Computed values

compound	theory	remark	E_ads relative to the isolated atom, incorporated or surface-restructured configuration [eV]
a single Co adatom on Zn(0001)	r2SCAN+rVV10	this method missed its lab check on metal adatoms; functionals disagree on its spin; one such structure, met by chance	-2.938
Co/TiN(111) (single adatom, 1 ML NH adsorbed at next-layer N sites)	r2SCAN+rVV10	this method missed its lab check on metal adatoms; an idealized termination; one such structure, met by chance	-3.290
individual tantalum atom adsorbed on the (111) surface of gold under an equibiaxial compressive strain of 1.5%	r2SCAN+rVV10	this method missed its lab check on metal adatoms; one such structure, met by chance	-6.756
single Hf atom adsorbed on clean orthorhombic NiSi(010) (Pnma axes, b shortest)	r2SCAN+rVV10	this method missed its lab check on metal adatoms; a lower site may have been missed; the thin slab distorts; the surface is metastable, as it has a lower form; one such structure, met by chance	-7.601
Cu/Mg(0001) (single adatom, B step, triangular microfacet)	r2SCAN+rVV10	this method missed its lab check on metal adatoms; one such structure, met by chance	-3.698
isolated Hf adatom on Cl-terminated Si(100)-(2×1) (one Cl per dimer atom)	r2SCAN+rVV10	this method missed its lab check on metal adatoms; one such structure, met by chance	-7.163